Simulation summary

cubic OsSi (Pm$\bar{3}$m), v$_\text{Os}$ center; RPBE + dilute-defect thermodynamics with r2SCAN vibrations (remark: the same calculation in r2SCAN missed its lab check on diffusion in compounds; uses lower magnetic states in which it wasn't relaxed); log10 of the equilibrium defect concentration per lattice site at 400 °C in the stoichiometric crystal -7.1; lg c$_d$ at thermal equilibrium, 400 °C, +0.2 at.% Os off stoichiometry, c$_d$ per lattice site -11.7; lg c$_d$ at thermal equilibrium, 400 °C, +0.2 at.% Si off stoichiometry, c$_d$ per lattice site -2.4
a-InGaZnO$_4$ cooled at a rate of 270 × 10¹² K/s, O atom (bonded to 1 Ga and 3 Zn; 3.00 Å from the defect) at an O vacancy holding one H (charge +1; as H on metal; the missing O was bonded to 2 In and 2 Zn; nearest metals Zn at 2.0 Å, Zn at 2.0 Å, In at 2.1 Å, Zn at 3.2 Å and Ga at 3.3 Å); HSE06 on r2SCAN geometries (remark: such values missed their lab check; a learned potential made the glass; includes a lasting rearrangement of the glass); ¹⁷O QCC (C_Q) -3.60 MHz
gaseous Ge(OMe)3, name: trimethoxogermanium; ωB97X-D3(BJ); zero-point energy 3.432 eV
Heusler GeLiPd$_2$, r2SCAN lattice parameters and atomic positions; DFT-PBEsol (remark: the lattice has imaginary phonons at 295 K in one or more functionals); ballistic conductance per unit area across the (001) plane 0.961 ×10¹⁵ S/m²; ballistic conductance per unit area across the (110) plane 0.946 ×10¹⁵ S/m²; ballistic conductance per unit area across the (111) plane 0.952 ×10¹⁵ S/m²
a 2-atom Ta cluster on bare tetragonal W2N(001), of the β-Mo2N type, lowest flat-lying form; DFT-PBEsol (remark: the surface is metastable, as it has a lower form); minimum intra-cluster Ta-Ta bond length 2.71 Å; minimum distance to surface N atoms 2.00 Å; Σq_Bader over the cluster atoms 0.75 e; total Hirshfeld spin moment of the cluster 0.0 μ_B; cluster adhesion energy referenced to the unrelaxed gas-phase cluster in its supported shape (positive means bound) 11.63 eV
the gas-phase reaction [Rh(CO)4]2 → 2 Rh(CO)4; a collision-limit estimate on PBE0-D3(BJ) (remark: not checked against measurements; the dimer is a loose pair); log10(k∞,max/s⁻¹) at 200 °C 2.6; log10(k∞,max/s⁻¹) at 300 °C 5.7; log10(k∞,max/s⁻¹) at 400 °C 7.9
the reaction Al(CH3)F2* → Al(CH3)F* + F* on Mo(321); harmonic transition-state theory on rev-vdW-DF2 (remark: this method missed its lab check on barriers); 200 °C forward rate constant, log10(k/s⁻¹) 10.2; 300 °C forward rate constant, log10(k/s⁻¹) 10.8; 400 °C forward rate constant, log10(k/s⁻¹) 11.1; log10 of the backward rate constant in site⁻¹ s⁻¹ at 300 °C and unit coverages 8.3; log10 of the reactive uptake coefficient per gas-surface collision at T = 300 °C 0.0
electron-induced dipolar dissociation of gaseous CClBrI$_2$ into Br⁻ and CClI$_2$⁺; r2SCAN-D4//ωB97X-D3(BJ) (remark: not checked against measurements); 0 K thermochemical threshold energy 6.29 eV